First-principles data

compound, space group, system, theory, remark, surface energy [J/m²]
tetragonal CdZr, "P4/nmm, #129", "(110) surface plane, 4.3 Å thick layer", GGA-PBEsol, -, 1.37
tetragonal FeInTi2, "P4/mmm, #123", "(110) surface plane, 6.1 Å thick layer", GGA-PBEsol, -, 1.72
tetragonal InPd2Zr, "P4/mmm, #123", "(110) surface plane, 4.8 Å thick layer", PET-MAD-S 1.6 (machine-learned potential), -, 1.11
monoclinic Ca2Pd6Sb, "C2/m, #12", "(001) surface plane, 12.1 Å thick layer", DFT-LDA, doubtful: it includes the strain energy of another functional's geometry, 1.41
tetragonal BLiMgN2, "I-4m2, #119", "(100) surface plane, 3.8 Å thick layer", r²SCAN, -, 0.73
tetragonal Co2PtW, "I-4m2, #119", "(100) surface plane, 5.5 Å thick layer", GGA-PBEsol, -, 3.32
trigonal Br6CdSbTl, "P312, #149", "(11-20) surface plane, 10.7 Å thick layer", r2SCAN+rVV10, -, 0.22
tetragonal Mg3Rh4V, "P4/mmm, #123", "(110) surface plane, 6.5 Å thick layer", HSE, doubtful: it includes the strain energy of another functional's geometry, 1.73
rhombohedral Hf3N4 (hafnium(IV) nitride), "R-3m, #166", "(11-20) surface plane, 6.8 Å thick layer", r2SCAN+D3(BJ), -, 2.56
monoclinic Ge4VW, "C2/m, #12", "(110) surface plane, 12.2 Å thick layer", r²SCAN, -, 1.64
tetragonal AlCuMg2, "P4mm, #99", "(110) surface plane, 6.4 Å thick layer", GGA-PBEsol, -, 0.96
Cu2ZrS3, C2/m, "(110) surface, 10.9 Å film", r2SCAN+D3(BJ)-ATM, -, 0.76
tetragonal MgRh5Ta4, "P4/mmm, #123", "(101) surface plane, 11.4 Å thick layer", GGA-PBEsol, -, 2.66
Mg2SeTe, R3m, "(11-20) surface, 10.9 Å film", HSE12, doubtful: it includes the strain energy of another functional's geometry, 0.37
tetragonal AsCaCu, "I41md, #109", "(110) surface plane, 5.8 Å thick layer", MACE-MPA-0 (machine-learned potential), -, 0.81
rhombohedral Al4IrNi2Ru, "R-3m, #166", "(11-20) surface plane, 4.1 Å thick layer", MACE-MPA-0 (machine-learned potential), -, 1.77
tetragonal AlCo3Ga2, "P4/mmm, #123", "(110) surface plane, 6.0 Å thick layer", HSE, doubtful: it includes the strain energy of another functional's geometry, 2.05
tetragonal EuOBr (europium oxybromide), "P4/nmm, #129", "(101) surface plane, 10.6 Å thick layer", GGA-PBEsol, -, 0.75
orthorhombic Al3As4Ga2Sb, "Imm2, #44", "(010) surface plane, 4.1 Å thick layer", HISS, doubtful: it includes the strain energy of another functional's geometry, 0.63
RbLiTeCl6, P312, "(11-20) surface, 9.9 Å film", r²SCAN, -, 0.24
cubic AlCoTiV, "F-43m, #216", "(110) surface plane, 4.2 Å thick layer", PBEsol+SOC, doubtful: it includes the strain energy of another functional's geometry, 2.24
rhombohedral Ir3Sn4, "R-3m, #166", "(10-11) surface plane, 7.1 Å thick layer", HSE, doubtful: it includes the strain energy of another functional's geometry, 1.08
cubic FeTa2V, "Fm-3m, #225", "(110) surface plane, 8.7 Å thick layer", MS0, doubtful: it includes the strain energy of another functional's geometry, 2.86
tetragonal FeHf3Rh2, "P4/mmm, #123", "(101) surface plane, 11.9 Å thick layer", r²SCAN, doubtful, 2.40
cubic AgInPtSc, "F-43m, #216", "(110) surface plane, 9.3 Å thick layer", HSE, doubtful: it includes the strain energy of another functional's geometry, 1.13
cubic GaRh3, "Pm-3m, #221", "(311) surface plane, 11.4 Å thick layer", GGA-PBEsol, -, 2.18
tetragonal Ga2LaNiRh, "P4/nmm, #129", "(100) surface plane, 6.4 Å thick layer", r2SCAN+rVV10, -, 1.62
tetragonal BaGe2Mn2, "I4/mmm, #139", "(100) surface plane, 4.0 Å thick layer", HSE, doubtful: it includes the strain energy of another functional's geometry, 0.83
hexagonal Co3Cr, "P63/mmc, #194", "(0001) surface plane, 5.9 Å thick layer", GGA-PBEsol, doubtful, 2.87
tetragonal Hf5Ru4V, "P4/mmm, #123", "(110) surface plane, 6.8 Å thick layer", HISS, doubtful: it includes the strain energy of another functional's geometry, 2.22
D019 Fe3Ga, "P63/mmc, #194", "(10-10) surface plane, 13.2 Å thick layer", GGA-PBEsol, -, 2.03
trigonal Pb5S4Se2Sn, "P-3m1, #164", "(10-10) surface plane, 7.3 Å thick layer", WC, doubtful: it includes the strain energy of another functional's geometry, 0.52